DFT results

Formula; Symmetry; Case; Theory; Remark; Result; experiment
ordered InAs0.5Sb0.5; P-4m2, tetragonal; (100) biaxial strain, ε = -1.5%; DFT-LDA; -; V/N 30.1 Å³/atom; -
SrZn2Ge2; I4/mmm, tetragonal; (001) biaxial strain, ε = -1%; DFT (PBE); -; "D(E) averaged from about 0.2 eV below to about 0.2 eV above EF 0.271 states/eV per atom; E_strained − E_unstrained 1.292 meV per atom; average in-plane stress (σxx + σyy)/2 (tensile > 0) -0.901 GPa"; -
NbZr2CN2; P3m1; -; optB88-vdW; -; V/N 12.1 Å³/atom; -
WTaSe3Te; P3m1, trigonal; -; PBE+D3(BJ); -; "ρ 9.352 g cm⁻³; mean nearest-neighbour distance 2.598 Å; unit cell dimension a 3.407 Å; cell parameter along the c axis 12.88 Å; average distance from the Ta site to its 6 nearest neighbors 2.591 Å"; -
NaHgCl3; Pm-3m, cubic; -; DFT (PBE); -; computed electronic band gap 0.00 eV; -
Sb2Se2Te; R-3m; +2% biaxial strain in the (0001) plane; r2SCAN+rVV10; -; "E_strained − E_unstrained 5.935 meV per atom; average in-plane stress (σxx + σyy)/2 (tensile > 0) 1.618 GPa"; -
wurtzite InSb; -; uniaxial ε_[11-20] = +3.6%, ε⊥ = 0; PET-OMat-S (machine-learned potential); -; "E_strained − E_unstrained 8.810 meV per atom; σ_uniaxial (tensile > 0) 2.050 GPa"; -
Fe2Sb; P4/nmm; -; SevenNet-0 (machine-learned potential); doubtful: it relaxed to a cell whose proportions differ from the given one's by over 8%; V/N 15.1 Å³/atom; -
BaTi3O6; P4/mmm, tetragonal; -; MACE-MPA-0 (machine-learned potential); -; V/N 12.3 Å³/atom; -
ordered MgS0.5Se0.5; P4/mmm, tetragonal; uniaxial strain ε = -1.5% along [110]; WC; -; direction-averaged hole mass mh (harmonic mean) 0.408 m_e; -
TiSnTaS6; P3m1, trigonal; (0001) biaxial strain, ε = -1%; DFT-LDA; -; D(E) averaged from about 0.2 eV below to about 0.2 eV above EF 0.269 states/eV per atom; -
MnP-type PdSi; Pnma, orthorhombic; (010) biaxial strain, ε = +4.5%; WC; -; computed electronic band gap 0.00 eV; unstrained PdSi (B31, Pnma): band gap = 0 eV (a metal, no gap)